| compound | space group | system | theory | calculated E<sub>g</sub> (direct) [eV] | expt. |
|---|---|---|---|---|---|
| AlNbO<sub>4</sub> | C2/c, no. 15 | - | vdW-DF3-opt2 | 2.815 | - |
| Rb<sub>2</sub>HgGeSe<sub>4</sub> | I-4, no. 82 | - | N12-SX | 1.910 | - |
| NaO2Cl | C2/c | (100) surface, 11.6 Å film | DFT-PBEsol | 2.678 | - |
| CaF2 | Fm-3m | (311) surface, 11.4 Å film | DFT-HSE06 | 7.572 | bulk CaF2 (fluorite, Fm-3m): smallest direct gap = 11.7 eV (single crystal, Γ15-Γ1 interband transition, above exciton peak, reflection spectra) |